Computed values

| formula | system | functional | remark | binding energy of the Ru 3d5/2 photoemission line (zero at the Fermi level, calibrated using one measured line) [eV] | ruthenium 3d5/2 core-electron binding energy shift (ΔCEBE) from the same level in the substrate [eV] |
|---|---|---|---|---|---|
| bare Ru(0001) | surface Ru atom (bonded to 9 Ru, and to Hf of the adsorbate; 0.1 Å below the adsorbate-free surface's top heavy atom) beside intact adsorbed Hf(OiPr)4, coverage 0.63 per nm² | RPBE ΔSCF on r2SCAN+rVV10 geometries | its lab check passed, but had no case like this | 279.49 | -0.50 |